DFT results

According to PBE, Li7TlSe2 (space group I4/mmm) has a net spin moment of 0.0 μ_B/atom.
According to r2SCAN+rVV10, LiGaSiTe4 (space group I-4) has a net spin moment of 0.0 μ_B/atom.